cubic diamond (carbon), nearest-neighbor H_i–S_C pair, charge 0, spin 1/2, about Cs symmetry, nucleus: C with 4 C at 1.54 to 1.57 Å, 2.8 Å from the atom with the most spin by HSE06 hybrid DFT -> ¹³C isotropic hyperfine parameter a_iso 18.4 MHz, dipolar ¹³C hyperfine coupling constant T (A∥ = a_iso + 2T) 0.59 MHz, ∫(ρ↑ − ρ↓) dV over the atom's Voronoi cell 0.011 electrons, s-projected spin magnetization within the atom's PAW sphere 0.002 electrons, PAW-sphere p spin population of the atom -0.002 electrons
4H-silicon carbide, nearest-neighbor Si_C–C_Si pair, 4H polytype, charge +1, spin 1/2, on the hexagonal site of C and the quasi-cubic site of Si, about Cs symmetry, nucleus: C with 1 C at 1.65 Å and 3 Si at 1.90 to 1.96 Å, 2.71 Å from the atom with the most spin, mean of 2 alike by DD-PBE0 on HSE06 geometries -> ¹³C isotropic hyperfine parameter a_iso 3.81 MHz, dipolar ¹³C hyperfine coupling constant T (A∥ = a_iso + 2T) 1.38 MHz, ∫(ρ↑ − ρ↓) dV over the atom's Voronoi cell 0.011 electrons